Computed values

Calculations on an O atom (bonded to 1 In and 2 Ga at 1.83 to 2.10 Å) in a-InGaO (In:Ga = 1:5) (quenched sample no. 3, free of defects) with r2SCAN meta-GGA (remark: such values missed their lab check; a learned potential made the glass) yield a ¹⁷O C_Q of 5.55 MHz and an electric field gradient asymmetry parameter of 0.24.
With HSE06 on r²SCAN geometries, we obtain for an O atom (neighbours In at 2.11 Å (which has 6 O), In at 2.11 Å (5 O), In at 2.15 Å (6 O); 2.52 Å from the defect) at an O vacancy holding one H (charge -1; as H on metal; the missing O was bonded to 2 In and 2 Zn; nearest metals Zn at 1.8 Å, Zn at 2.0 Å, In at 2.1 Å, In at 2.6 Å and Zn at 3.8 Å) in amorphous form of InGaZnO₄ (remark: such values missed their lab check; a learned potential made the glass; it may ionize in a larger cell; metals trap two of the electrons, and in HSE06 such forms are almost never as stable as charge +1) a ¹⁷O C_Q of 5.71 MHz and an electric field gradient asymmetry parameter of 0.16.
With HSE06 on r²SCAN geometries, we obtain for an O atom (bonded to 3 Ga at 1.83 to 1.89 Å) in amorphous form of Ga₂O₃ (quenched sample no. 7, free of defects) (remark: such values missed their lab check; a learned potential made the glass) a ¹⁷O C_Q of 5.02 MHz.
With LAK on r²SCAN geometries, we obtain for an O atom (bonded to 2 Ga and 1 Zn; 2.19 Å from the defect) at interstitial H (charge -1; as a hydroxyl; nearest metals Ga at 2.4 Å, Zn at 2.5 Å, Ga at 2.7 Å, Zn at 2.8 Å and Ga at 2.9 Å) in a-GaZnO (Ga:Zn = 2:1) (remark: such values missed their lab check; a learned potential made the glass; metals trap two of the electrons; includes a lasting rearrangement of the glass) a ¹⁷O C_Q of 4.83 MHz.
With r2SCAN meta-GGA, we obtain for an O atom (bonded to 3 Ga at 1.86 to 1.92 Å) in a-GaZnO (Ga:Zn = 1:1) (quenched sample no. 6, free of defects) (remark: such values missed their lab check; a learned potential made the glass) a ¹⁷O C_Q of 5.56 MHz and an electric field gradient asymmetry parameter of 0.32.
With r2SCAN meta-GGA, we obtain for an O atom (bonded to 3 In and 1 Zn; 2.76 Å from the defect) at interstitial H (charge +1; as a hydroxyl; nearest metals Zn at 2.4 Å, In at 2.6 Å, In at 2.7 Å, In at 2.8 Å and Zn at 2.8 Å) in a-InZnO (In:Zn = 5:1) (remark: such values missed their lab check; a learned potential made the glass) a ¹⁷O C_Q of 3.08 MHz and an electric field gradient asymmetry parameter of 0.10.
Calculations on an O atom (bonded to 3 Ga; 3.02 Å from the defect) at an O vacancy with two H 3.5 and 4.1 Å away (charge 0; as two H on metals; the missing O was bonded to 1 In and 2 Ga; the metals nearest to the vacant site are Ga at 2.0 Å, In at 2.0 Å, Ga at 2.3 Å, In at 3.0 Å and In at 3.5 Å) in a-InGaO (In:Ga = 1:2) with r2SCAN meta-GGA (remark: such values missed their lab check; a learned potential made the glass) yield a ¹⁷O C_Q of 5.38 MHz and an electric field gradient asymmetry parameter of 0.22.
Calculations on an O atom (bonded to 1 In, 2 Ga and 1 Zn at 1.89 to 2.53 Å) in amorphous oxide with a metal composition of In:Ga:Zn = 2:1:3 (quenched sample no. 6, free of defects) with r2SCAN meta-GGA (remark: such values missed their lab check; a learned potential made the glass) yield a ¹⁷O C_Q of -4.22 MHz and an electric field gradient asymmetry parameter of 0.60.
With LAK on r²SCAN geometries, we obtain for an O atom (bonded to 4 Zn; 1.91 Å from the defect) at interstitial H (charge +1; as a hydroxyl; nearest metals Zn at 2.4 Å, Zn at 2.5 Å, Zn at 2.6 Å, Zn at 2.8 Å and Zn at 2.8 Å) in amorphous Ga-Zn oxide (Ga:Zn = 1:5) (remark: such values missed their lab check; a learned potential made the glass) a ¹⁷O C_Q of 4.04 MHz.
Calculations on an O atom (bonded to 4 In; 3.99 Å from the defect) at interstitial H (charge -1; as H on metal; nearest metals Ga at 1.6 Å, In at 2.1 Å, In at 2.6 Å, In at 3.2 Å and In at 3.5 Å) in a-InGaO (In:Ga = 2:1) with LAK on r²SCAN geometries (remark: such values missed their lab check; a learned potential made the glass; usually not the lowest form at this charge) yield a ¹⁷O C_Q of 4.17 MHz.
Calculations on an O atom (bonded to 1 In, 1 Ga and 1 Zn at 1.80 to 2.20 Å) in amorphous oxide with a metal composition of In:Ga:Zn = 1:4:1 (quenched sample no. 6, free of defects) with HSE06 on r²SCAN geometries (remark: such values missed their lab check; a learned potential made the glass) yield a ¹⁷O C_Q of -4.11 MHz.
Calculations on an O atom (bonded to 1 In, 1 Ga and 2 Zn; 2.83 Å from the defect) at interstitial H (charge -1; as H on metal; nearest metals Zn at 1.6 Å, Zn at 1.9 Å, Zn at 2.7 Å, Ga at 2.9 Å and Zn at 3.3 Å) in amorphous oxide with a metal composition of In:Ga:Zn = 1:3:6 with r2SCAN meta-GGA (remark: such values missed their lab check; a learned potential made the glass; usually not the lowest form at this charge; includes a lasting rearrangement of the glass) yield a ¹⁷O C_Q of 2.53 MHz and an electric field gradient asymmetry parameter of 0.37.
Calculations on an O atom (bonded to 2 In and 1 Zn; 3.73 Å from the defect) at an O vacancy (charge 0; the missing O was bonded to 1 In and 2 Ga; nearest metals In at 1.4 Å, Ga at 1.8 Å, Ga at 2.3 Å, In at 3.5 Å and In at 3.5 Å) in amorphous oxide with a metal composition of In:Ga:Zn = 3:1:1 with LAK on r²SCAN geometries (remark: such values missed their lab check; a learned potential made the glass; it may ionize in a larger cell) yield a ¹⁷O C_Q of 4.90 MHz.
With LAK on r²SCAN geometries, we obtain for an O atom (bonded to 2 In and 1 Ga; 2.18 Å from the defect) at interstitial H (charge -1; as a hydroxyl; nearest metals Ga at 2.5 Å, In at 2.6 Å, Zn at 2.6 Å, Zn at 3.0 Å and In at 3.1 Å) in amorphous oxide with a metal composition of In:Ga:Zn = 3:2:1 (remark: such values missed their lab check; a learned potential made the glass; it may ionize in a larger cell; metals trap two of the electrons, and in HSE06 such forms are almost never as stable as charge +1; includes a lasting rearrangement of the glass) a ¹⁷O C_Q of 4.46 MHz.
Calculations on an O atom (bonded to 3 In and 1 Zn; 3.42 Å from the defect) at interstitial H (charge +1; as a hydroxyl; nearest metals Zn at 2.5 Å, In at 2.6 Å, In at 2.7 Å, In at 3.1 Å and Zn at 3.1 Å) in a-InZnO (In:Zn = 2:1) with r2SCAN meta-GGA (remark: such values missed their lab check; a learned potential made the glass; includes a lasting rearrangement of the glass) yield a ¹⁷O C_Q of -2.71 MHz and an electric field gradient asymmetry parameter of 0.63.
Calculations on an O atom (of a hydroxyl; neighbours Zn at 1.93 Å (which has 4 O), Zn at 1.94 Å (4 O); H at 0.980 Å; 0.98 Å from the defect) at interstitial H (charge -1; as a hydroxyl; nearest metals Zn at 2.5 Å, Zn at 2.6 Å, Zn at 2.7 Å, In at 2.9 Å and Zn at 3.2 Å) in amorphous In-Zn oxide (In:Zn = 1:1) with HSE06 on r²SCAN geometries (remark: such values missed their lab check; a learned potential made the glass; it may ionize in a larger cell; metals trap two of the electrons, and in HSE06 such forms are almost never as stable as charge +1; the sign means little, as η is near 1) yield a ¹⁷O C_Q of 6.43 MHz and an electric field gradient asymmetry parameter of 0.84.